DFT results

Within DFT-HSE06, Cu_i-Zr_Hf in m-hafnium oxide (charge +2, spin 1/2, about C1 symmetry, nucleus: O with 1 Cu at 1.90 Å and 3 Hf at 2.14 to 2.20 Å, 1.9 Å from the atom with the most spin, the higher in isotropic coupling's size of 2 such) is found to have a p contribution to the site's PAW-sphere spin magnetisation of 0.077 electrons.